{"formula": "cubic Pt13Sn3", "sg": "No. 229", "xc": "PBE", "bulk elastic modulus [GPa]": 209}
{"formula": "NiFeF6", "sg": "C2/c", "xc": "r2SCAN+U", "heat of formation [eV atom⁻¹]": -2.20}
{"formula": "ThAsN", "sg": "P4/nmm", "case": "no spin", "xc": "r2SCAN+rVV10", "ρ_calc [g cm⁻³]": 8.48, "cohesive energy [eV atom⁻¹]": 6.27, "DOS(EF) [per eV per atom]": 0.224}
{"formula": "hexagonal BaRh3PbBi", "sg": "No. 187", "xc": "r2SCAN", "ρ_calc [g cm⁻³]": 10.63, "ΔE vs. competing phases [meV/atom]": 89, "cohesive energy [eV atom⁻¹]": 4.24, "DOS(EF) [per eV per atom]": 0.30}
{"formula": "hexagonal CaCdGe", "sg": "No. 189", "case": "compare: elements", "xc": "BEEF-vdW", "E_f (BEEF-vdW) [eV atom⁻¹]": -0.480, "σ(ΔEf) over the BEEF-vdW ensemble [eV atom⁻¹]": 0.093}
{"formula": "trigonal ScRu2C2", "sg": "No. 164", "xc": "r2SCAN", "rigidity modulus [GPa]": 103.9, "Young's modulus E [GPa]": 270}
{"formula": "orthorhombic Lu3O3N", "sg": "No. 63", "xc": "HSE06", "theoretical band gap [eV]": 2.82}
{"formula": "rhombohedral FeCrO3", "sg": "No. 148", "xc": "PBE", "net spin moment [Bohr magnetons per atom]": 0.40}
{"formula": "monoclinic LaY3S6", "sg": "No. 11", "xc": "r2SCAN", "net spin moment [Bohr magnetons per atom]": 0.00}
{"formula": "hexagonal LuBeGa", "sg": "No. 194", "xc": "r2SCAN", "bulk elastic modulus [GPa]": 90}
{"formula": "tetragonal potassium metagallate", "sg": "No. 92", "xc": "HSE06", "theoretical band gap [eV]": 4.84}
{"formula": "monoclinic RbCr3O8", "sg": "No. 12", "xc": "r2SCAN+rVV10", "ρ_calc [g cm⁻³]": 3.42, "ΔE vs. competing phases [meV/atom]": -19, "cohesive energy [eV atom⁻¹]": 4.99}
{"formula": "hexagonal GdPt2Pb", "sg": "No. 194", "xc": "PBE", "average volume per atom [Å³/atom]": 21.9}
{"formula": "Mg5PbBi2", "sg": "P-3m1", "xc": "r2SCAN", "heat of formation [eV atom⁻¹]": -0.23}
{"formula": "orthorhombic Cs2Pd3Se4", "sg": "No. 69", "xc": "HSEsol", "theoretical minimum vertical gap between the valence and conduction bands [eV]": 2.15, "ρ_calc [g cm⁻³]": 5.83, "ΔE vs. competing phases [meV/atom]": -106}
{"formula": "Co2WGa", "sg": "Fm-3m", "xc": "r2SCAN", "heat of formation [eV atom⁻¹]": -0.02}